Relaxed structures from a DFT study of Mg on Al's site at the Al core of the 30° Shockley partial in AlSb (F-43m)

They can include metastable forms and reference structures, such as a clean host or a free molecule. Learned potentials proposed many of the starting structures, and made any amorphous part.

The defect in the dipole's cell (Al287MgSb288, charge -1), relaxed in r2SCAN:
576
Lattice="23.3494 -21.4254 1.0394 22.1577 21.4254 -0.9375 0 0 17.4789" pbc="T T T"
Sb 13.613 10.257 -0.411
Al 16.162 11.126 -0.258
Al 31.293 11.138 -0.327
Sb 18.733 6.682 -0.216
Sb 26.312 6.665 -0.18
Al 21.262 7.564 -0.179
Al 28.828 7.55 -0.237
Sb 21.231 10.237 -0.192
Sb 28.791 10.223 -0.24
Al 23.756 11.122 -0.185
Sb 16.191 13.797 -0.232
Al 18.724 14.7 -0.151
Al 26.273 14.688 -0.177
Al 18.803 4.012 -0.144
Al 26.389 3.992 -0.121
Sb 23.756 13.798 -0.145
Sb 26.301 17.364 -0.093
Al 24.002 0.431 0.035
Al 16.573 0.46 0.044
Sb 18.822 17.375 -0.043
Al 21.347 18.28 -0.02
Sb 14.117 -0.485 0.134
Al 29.257 -3.121 0.248
Al 14.14 -3.167 0.298
Sb 34.481 -3.896 0.383
Al 11.683 -6.867 0.502
Al 34.454 -6.598 0.502
Sb 11.711 -4.236 0.508
Sb 9.135 -7.631 0.644
Al 6.644 -3.149 0.774
Al 37.066 -3.076 0.909
Sb 6.7 -0.456 0.935
Al 4.25 0.486 1.049
Sb 44.909 -0.463 1.179
Al 42.406 0.445 1.241
Sb 4.61 3.144 1.323
Sb 37.215 -0.405 1.379
Al 7.177 4.016 1.394
Sb 7.24 6.696 1.492
Al 37.58 4.096 1.639
Sb 37.616 6.756 1.669
Al 9.791 7.557 1.696
Sb 12.441 3.077 1.823
Sb 35.077 3.257 1.814
Al 32.586 7.621 1.811
Sb 32.565 10.282 1.836
Al 12.349 11.183 1.751
Al 14.969 4.009 1.948
Sb 14.913 6.685 1.862
Sb 30.095 6.675 1.94
Sb 17.437 10.236 1.936
Sb 10.438 -0.667 1.997
Al 30.163 3.996 2.002
Sb 22.529 6.669 2.014
Al 17.453 7.563 1.959
Al 25.05 7.553 2.005
Sb 25.015 10.227 1.995
Al 19.968 11.128 1.993
Al 27.532 11.111 1.953
Sb 19.984 13.803 2.034
Sb 27.523 13.783 1.988
Sb 32.751 -0.452 2.115
Sb 20.078 3.111 2.063
Sb 27.655 3.105 2.068
Al 22.601 3.996 2.077
Al 22.51 14.695 2.054
Al 25.094 18.28 2.125
Sb 25.303 -0.46 2.215
Al 20.238 0.444 2.239
Al 27.817 0.431 2.175
Sb 22.577 17.371 2.155
Sb 17.73 -0.449 2.289
Al 12.821 0.452 2.252
Sb 20.406 -18.297 2.407
Al 22.922 -17.391 2.366
Sb 22.994 -14.714 2.445
Al 22.987 -6.688 2.446
Sb 22.921 -4.015 2.372
Al 17.873 -3.121 2.401
Al 25.443 -3.13 2.376
Al 17.972 -13.802 2.514
Al 25.52 -13.822 2.453
Sb 17.975 -11.131 2.538
Sb 25.547 -11.145 2.481
Al 28.08 -10.257 2.525
Al 20.492 -10.247 2.486
Sb 20.467 -7.574 2.465
Sb 28.074 -7.58 2.493
Sb 15.373 -4.029 2.498
Sb 30.569 -4.008 2.466
Al 33.105 -3.08 2.503
Al 15.417 -6.705 2.551
Al 30.61 -6.684 2.568
Al 10.4 -3.281 2.62
Al 35.073 0.711 2.62
Sb 33.169 -11.172 2.681
Al 12.933 -10.287 2.68
Sb 12.918 -7.623 2.713
Sb 35.721 -7.547 2.725
Al 7.873 -6.757 2.843
Sb 7.888 -4.092 2.906
Al 38.275 -6.697 2.974
Al 8.165 0.461 3.004
Sb 38.331 -4.019 3.087
Al 40.895 -3.146 3.178
Sb 3.087 -0.462 3.245
Al 0.592 0.456 3.311
Sb 41.157 -0.474 3.411
Al 38.655 0.394 3.521
Sb 8.502 3.087 3.562
Sb 38.805 3.1 3.765
Al 11.079 3.918 3.94
Sb 11.076 6.621 3.911
Al 36.363 7.615 3.873
Al 33.872 4.173 4.008
Sb 33.827 6.816 4.001
Al 13.613 7.559 4.023
Sb 13.615 10.252 3.963
Al 31.307 11.139 4.041
Al 28.834 7.563 4.129
Sb 28.797 10.236 4.128
Al 16.157 11.136 4.105
Sb 16.178 13.817 4.135
Sb 16.256 3.113 4.174
Sb 31.428 3.102 4.175
Al 18.795 3.994 4.231
Al 26.389 3.994 4.246
Sb 18.73 6.665 4.155
Sb 26.32 6.669 4.188
Al 21.259 7.556 4.193
Sb 21.236 10.231 4.178
Al 23.76 11.122 4.185
Sb 23.773 13.799 4.224
Al 18.718 14.698 4.221
Al 26.292 14.694 4.192
Al 31.528 0.404 4.325
Sb 23.876 3.107 4.271
Sb 18.779 17.375 4.328
Sb 26.354 17.374 4.275
Al 21.313 18.278 4.347
Sb 21.535 -0.455 4.412
Sb 29.022 -0.463 4.405
Al 24.04 0.437 4.39
Al 16.407 0.451 4.442
Sb 24.168 -18.29 4.546
Al 21.652 -3.126 4.546
Al 19.147 -17.402 4.607
Al 26.702 -17.385 4.556
Sb 26.782 -14.708 4.642
Al 21.73 -13.824 4.638
Sb 24.256 -7.58 4.639
Sb 19.142 -4.019 4.582
Sb 26.729 -4.023 4.579
Al 29.26 -3.126 4.618
Sb 13.878 -0.468 4.561
Sb 19.213 -14.72 4.681
Al 29.321 -13.82 4.707
Sb 21.748 -11.145 4.667
Sb 29.361 -11.138 4.724
Al 16.716 -10.254 4.734
Al 24.273 -10.256 4.662
Sb 16.693 -7.584 4.721
Al 19.204 -6.691 4.652
Al 26.787 -6.697 4.663
Al 14.096 -3.137 4.673
Sb 14.209 -11.154 4.834
Al 31.903 -10.245 4.842
Sb 31.92 -7.552 4.78
Sb 34.486 -3.903 4.764
Al 11.623 -6.693 4.88
Al 34.459 -6.607 4.878
Sb 11.589 -3.996 4.894
Sb 9.128 -7.617 5.014
Al 6.717 -3.155 5.14
Sb 6.98 -0.472 5.245
Al 35.12 0.712 5.237
Al 37.073 -3.102 5.261
Al 4.449 0.455 5.382
Sb 44.823 -0.464 5.571
Sb 37.433 -0.476 5.736
Al 42.32 0.443 5.654
Sb 4.641 3.128 5.683
Al 7.196 4.006 5.744
Sb 7.25 6.688 5.85
Al 37.608 4.076 5.969
Sb 37.626 6.741 6.033
Sb 35.116 3.231 6.138
Al 9.797 7.554 6.059
Al 12.348 11.181 6.122
Sb 12.4 3.05 6.215
Sb 14.9 6.664 6.237
Al 32.579 7.625 6.212
Sb 32.563 10.285 6.218
Al 14.946 3.983 6.327
Al 30.152 4.001 6.341
Sb 30.088 6.679 6.309
Al 17.444 7.55 6.322
Sb 17.435 10.224 6.292
Al 27.531 11.107 6.325
Sb 20.084 3.112 6.433
Sb 27.645 3.104 6.437
Al 22.606 3.996 6.447
Sb 22.531 6.668 6.384
Al 25.052 7.552 6.373
Sb 25.013 10.224 6.367
Al 19.966 11.121 6.358
Sb 19.987 13.797 6.397
Sb 27.517 13.778 6.367
Al 22.513 14.694 6.415
Sb 32.96 -0.397 6.471
Sb 22.581 17.37 6.502
Al 25.099 18.284 6.473
Sb 17.759 -0.455 6.591
Sb 25.269 -0.464 6.604
Al 20.261 0.444 6.573
Al 27.772 0.43 6.577
Al 22.906 -17.393 6.739
Sb 22.914 -4.02 6.743
Al 25.433 -3.134 6.739
Sb 20.384 -18.3 6.781
Sb 22.985 -14.715 6.817
Al 25.511 -13.816 6.824
Sb 25.546 -11.139 6.85
Sb 20.463 -7.577 6.84
Al 22.983 -6.692 6.817
Sb 15.376 -4.036 6.84
Sb 30.588 -3.988 6.832
Al 17.875 -3.126 6.756
Al 12.664 0.432 6.804
Al 17.975 -13.806 6.88
Sb 17.974 -11.134 6.911
Al 20.49 -10.25 6.858
Al 28.08 -10.251 6.898
Sb 28.08 -7.572 6.862
Al 15.422 -6.71 6.906
Al 30.619 -6.671 6.94
Al 33.129 -3.05 6.881
Al 12.93 -10.289 7.016
Sb 12.92 -7.627 7.008
Sb 33.169 -11.176 7.051
Sb 35.714 -7.55 7.104
Al 7.867 -6.767 7.224
Al 10.374 -3.277 7.198
Sb 7.867 -4.106 7.317
Al 38.266 -6.697 7.357
Sb 38.305 -4.017 7.459
Sb 3.128 -0.455 7.534
Al 40.866 -3.141 7.563
Al 0.625 0.454 7.627
Al 8.003 0.488 7.561
Sb 10.371 -0.66 7.813
Sb 41.055 -0.461 7.836
Al 38.543 0.462 7.997
Sb 8.463 3.115 7.954
Sb 38.783 3.142 8.149
Al 36.359 7.617 8.233
Al 11.056 3.931 8.322
Sb 11.066 6.628 8.285
Sb 13.613 10.25 8.332
Al 33.872 4.049 8.357
Sb 33.852 6.724 8.358
Al 13.606 7.56 8.393
Al 31.291 11.139 8.412
Sb 16.277 3.115 8.541
Sb 31.392 3.128 8.533
Sb 18.732 6.682 8.526
Al 28.826 7.55 8.503
Sb 28.789 10.223 8.5
Al 16.163 11.116 8.463
Sb 16.194 13.784 8.486
Al 31.613 0.463 8.622
Sb 23.872 3.102 8.645
Al 18.803 4.012 8.598
Al 26.388 3.992 8.619
Sb 26.311 6.665 8.561
Al 21.262 7.563 8.562
Sb 21.231 10.236 8.55
Al 23.755 11.122 8.556
Sb 23.756 13.797 8.597
Al 18.723 14.697 8.581
Al 26.272 14.687 8.564
Sb 26.301 17.363 8.649
Sb 29.097 -0.454 8.739
Sb 18.808 17.373 8.678
Al 21.337 18.277 8.702
Sb 21.488 -0.455 8.794
Al 24.002 0.43 8.774
Al 16.573 0.459 8.784
Sb 24.175 -18.293 8.904
Al 26.71 -17.39 8.911
Sb 26.718 -4.02 8.938
Al 21.642 -3.126 8.917
Sb 14.117 -0.485 8.874
Al 19.142 -17.401 8.988
Sb 26.783 -14.714 9.001
Al 21.726 -13.826 9.011
Sb 21.749 -11.148 9.037
Al 24.272 -10.258 9.032
Sb 24.257 -7.582 9.006
Al 19.191 -6.689 9.023
Al 26.785 -6.695 9.029
Sb 19.128 -4.014 8.954
Al 14.14 -3.167 9.039
Al 29.243 -3.124 8.968
Sb 19.209 -14.72 9.054
Al 29.325 -13.834 9.07
Sb 29.359 -11.15 9.091
Al 16.704 -10.255 9.103
Sb 16.676 -7.581 9.093
Sb 34.463 -3.905 9.147
Sb 14.187 -11.136 9.2
Al 31.898 -10.252 9.211
Sb 31.911 -7.559 9.151
Al 11.682 -6.866 9.243
Al 34.448 -6.608 9.257
Sb 11.712 -4.236 9.25
Sb 9.134 -7.631 9.385
Al 6.644 -3.15 9.516
Al 37.048 -3.089 9.656
Sb 6.699 -0.457 9.675
Al 4.248 0.483 9.79
Sb 44.897 -0.466 9.914
Al 42.39 0.436 9.995
Sb 37.21 -0.423 10.148
Sb 4.608 3.141 10.063
Al 7.175 4.013 10.133
Sb 7.237 6.691 10.232
Al 37.576 4.082 10.365
Sb 37.615 6.745 10.4
Al 9.789 7.553 10.435
Al 32.585 7.62 10.545
Al 12.344 11.183 10.491
Sb 12.441 3.077 10.563
Sb 35.073 3.243 10.556
Sb 14.912 6.686 10.603
Sb 32.565 10.281 10.572
Sb 10.437 -0.668 10.739
Al 14.969 4.011 10.688
Al 30.162 3.997 10.743
Sb 30.094 6.675 10.678
Al 17.45 7.573 10.697
Al 25.049 7.554 10.747
Sb 17.43 10.247 10.674
Sb 25.013 10.227 10.737
Al 19.962 11.134 10.732
Al 27.531 11.111 10.694
Sb 27.521 13.784 10.73
Sb 20.078 3.113 10.805
Sb 27.654 3.102 10.806
Al 22.601 3.997 10.818
Sb 22.528 6.67 10.755
Sb 19.975 13.809 10.775
Al 22.502 14.698 10.792
Sb 32.744 -0.466 10.859
Al 27.817 0.428 10.917
Sb 22.56 17.374 10.888
Al 25.081 18.279 10.861
Sb 25.302 -0.462 10.954
Sb 17.73 -0.449 11.029
Al 20.239 0.446 10.979
Al 12.821 0.452 10.992
Sb 20.4 -18.304 11.146
Al 22.916 -17.397 11.104
Sb 22.922 -4.017 11.109
Al 17.875 -3.121 11.141
Al 25.444 -3.133 11.111
Sb 22.988 -14.72 11.184
Al 25.514 -13.829 11.191
Sb 25.539 -11.152 11.219
Al 20.489 -10.25 11.224
Sb 20.466 -7.576 11.204
Sb 28.058 -7.591 11.23
Al 22.986 -6.691 11.184
Sb 15.375 -4.03 11.238
Sb 30.511 -4.023 11.185
Al 33.03 -3.109 11.246
Al 17.969 -13.807 11.251
Sb 17.973 -11.135 11.275
Al 28.07 -10.267 11.264
Al 15.418 -6.705 11.29
Al 30.591 -6.697 11.308
Sb 33.165 -11.179 11.423
Al 12.933 -10.288 11.418
Al 10.399 -3.282 11.361
Al 35.064 0.7 11.386
Sb 12.919 -7.624 11.452
Sb 35.72 -7.553 11.472
Al 7.872 -6.757 11.584
Sb 7.886 -4.092 11.648
Al 38.284 -6.7 11.686
Al 8.163 0.46 11.744
Sb 38.342 -4.062 11.765
Al 40.863 -3.164 11.897
Sb 3.08 -0.463 11.982
Al 0.583 0.451 12.049
Sb 41.138 -0.485 12.155
Al 38.645 0.415 12.304
Sb 8.502 3.086 12.302
Sb 38.809 3.122 12.495
Al 36.366 7.612 12.607
Al 11.078 3.918 12.68
Al 33.868 4.182 12.742
Sb 11.076 6.621 12.651
Sb 33.827 6.822 12.735
Sb 13.613 10.257 12.704
Al 13.61 7.564 12.764
Al 31.308 11.138 12.779
Al 16.153 11.153 12.847
Sb 16.256 3.115 12.914
Sb 31.427 3.103 12.913
Sb 18.726 6.675 12.896
Sb 26.321 6.668 12.928
Al 21.256 7.562 12.933
Al 28.835 7.563 12.869
Sb 21.23 10.237 12.918
Sb 28.797 10.236 12.867
Al 23.755 11.126 12.925
Sb 16.165 13.832 12.878
Al 26.286 14.695 12.931
Sb 23.877 3.106 13.011
Al 18.793 4.002 12.971
Al 26.391 3.993 12.986
Sb 23.765 13.803 12.964
Al 18.703 14.71 12.961
Sb 26.343 17.375 13.014
Sb 29.025 -0.464 13.146
Al 24.042 0.435 13.131
Al 31.532 0.404 13.068
Sb 18.759 17.385 13.065
Al 21.294 18.277 13.083
Sb 21.537 -0.455 13.152
Al 16.408 0.452 13.181
Sb 24.161 -18.295 13.284
Al 19.148 -17.391 13.345
Al 26.696 -17.391 13.295
Sb 19.146 -4.018 13.322
Sb 26.719 -4.025 13.32
Al 21.657 -3.126 13.286
Sb 13.879 -0.467 13.301
Sb 19.215 -14.712 13.42
Sb 26.774 -14.716 13.381
Al 21.731 -13.821 13.378
Al 29.312 -13.831 13.446
Sb 21.748 -11.143 13.407
Al 24.271 -10.257 13.401
Sb 24.253 -7.582 13.378
Al 19.206 -6.69 13.391
Al 26.783 -6.699 13.404
Sb 34.363 -3.94 13.445
Al 14.097 -3.137 13.413
Al 29.247 -3.13 13.359
Sb 29.346 -11.153 13.463
Al 16.717 -10.253 13.472
Sb 16.694 -7.583 13.459
Sb 31.892 -7.583 13.516
Sb 14.211 -11.156 13.57
Al 31.885 -10.265 13.581
Al 11.624 -6.694 13.619
Al 34.411 -6.606 13.601
Sb 11.59 -3.997 13.633
Sb 9.129 -7.618 13.753
Al 6.708 -3.156 13.879
Mg 36.999 -3.091 13.997
Sb 6.976 -0.473 13.984
Al 35.154 0.736 14.004
Al 4.445 0.454 14.119
Sb 44.818 -0.465 14.311
Al 42.314 0.438 14.393
Sb 4.639 3.127 14.421
Sb 37.458 -0.398 14.53
Al 7.195 4.006 14.483
Sb 7.25 6.688 14.589
Al 37.608 4.084 14.707
Sb 37.628 6.749 14.772
Al 9.797 7.557 14.799
Sb 35.107 3.261 14.877
Al 32.581 7.627 14.95
Al 12.347 11.201 14.858
Sb 12.4 3.052 14.955
Sb 14.9 6.668 14.976
Sb 30.09 6.68 15.048
Sb 17.427 10.238 15.038
Sb 32.564 10.287 14.957
Al 14.946 3.986 15.066
Al 30.154 4.002 15.081
Sb 22.531 6.67 15.122
Al 17.441 7.562 15.065
Al 25.052 7.553 15.112
Sb 25.013 10.226 15.104
Al 19.961 11.128 15.1
Al 27.53 11.107 15.064
Sb 19.979 13.804 15.136
Sb 27.516 13.778 15.104
Sb 32.973 -0.397 15.205
Sb 20.084 3.114 15.17
Sb 27.648 3.103 15.177
Al 22.607 3.998 15.186
Al 22.506 14.698 15.156
Sb 22.569 17.375 15.242
Al 25.09 18.285 15.214
Sb 17.76 -0.454 15.33
Sb 25.272 -0.464 15.346
Al 20.261 0.446 15.311
Al 27.776 0.429 15.317
Sb 20.381 -18.3 15.518
Al 22.901 -17.393 15.478
Sb 22.919 -4.018 15.487
Al 17.877 -3.125 15.495
Al 25.44 -3.134 15.487
Al 12.664 0.434 15.543
Sb 22.984 -14.715 15.556
Al 17.977 -13.798 15.619
Al 25.51 -13.818 15.564
Sb 25.543 -11.14 15.59
Al 28.077 -10.253 15.637
Al 20.493 -10.246 15.598
Sb 20.465 -7.573 15.581
Sb 28.076 -7.574 15.603
Al 15.424 -6.71 15.645
Al 22.985 -6.69 15.559
Sb 15.377 -4.036 15.579
Sb 30.564 -3.989 15.582
Al 33.103 -3.062 15.582
Sb 17.976 -11.127 15.651
Sb 12.922 -7.629 15.747
Al 30.613 -6.672 15.675
Sb 33.172 -11.174 15.789
Al 12.933 -10.291 15.754
Sb 35.718 -7.529 15.826
Al 10.373 -3.277 15.935
Al 7.867 -6.767 15.962
Al 38.275 -6.663 16.118
Sb 7.864 -4.106 16.054
Sb 38.355 -4.012 16.254
Al 40.87 -3.143 16.33
Sb 3.127 -0.455 16.274
Al 8.002 0.489 16.299
Al 0.626 0.455 16.363
Sb 10.37 -0.66 16.55
Sb 41.057 -0.454 16.583
Al 38.565 0.536 16.726
Sb 8.464 3.117 16.693
Sb 38.798 3.197 16.904
Sb 11.067 6.631 17.024
Al 36.363 7.62 16.974
Al 11.056 3.933 17.062
Al 33.869 4.064 17.095
Sb 33.852 6.736 17.102
Al 13.606 7.566 17.132
Al 31.619 0.46 17.345
Sb 16.277 3.116 17.28
Sb 31.395 3.128 17.273
Sb 23.873 3.103 17.383
Sb 21.489 -0.454 17.533
Sb 29.102 -0.453 17.482
Sb 24.175 -18.291 17.642
Al 26.71 -17.388 17.65
Al 19.158 -17.379 17.728
Sb 26.785 -14.711 17.74
Sb 24.262 -7.576 17.749
Sb 19.128 -4.013 17.694
Sb 26.728 -4.016 17.691
Al 21.643 -3.125 17.658
Sb 19.218 -14.702 17.793
Al 21.734 -13.815 17.75
Al 29.327 -13.831 17.808
Sb 21.755 -11.139 17.778
Sb 29.362 -11.146 17.83
Al 16.705 -10.252 17.844
Al 24.278 -10.251 17.774
Sb 16.677 -7.579 17.833
Al 19.192 -6.687 17.763
Al 26.791 -6.691 17.772
Sb 14.188 -11.134 17.941
Al 31.902 -10.246 17.947
Sb 31.917 -7.553 17.887
